{"formula": "TaMoSe₄", "sg": "Cm, no. 8", "case": "atomically thin sheet, 2 layers thick", "xc": "MS2", "remark": "doubtful: it includes the strain energy of another functional's geometry", "cleavage energy [J/m2]": 0.0}
{"formula": "YAgTe₂(100) slab", "sg": "P-42₁m, no. 113", "case": "film thickness 6.9 Å", "xc": "DFT (PBEsol)", "ionization potential [eV]": 5.4}
{"formula": "12R-lead diiodide", "case": "atomically thin sheet, 3 layers thick", "xc": "PBE+D3(BJ)", "cleavage energy [J/m2]": 0.2}
{"formula": "tin(IV) oxide (SnO₂)", "sg": "P-3m1, no. 164", "case": "atomically thin sheet, 2 layers thick", "xc": "PBE+D3(BJ)", "mean distance to the nearest neighbour [Å]": 2.120, "height between the outermost atoms [Å]": 6.651, "mean spacing of the layers [Å]": 4.619}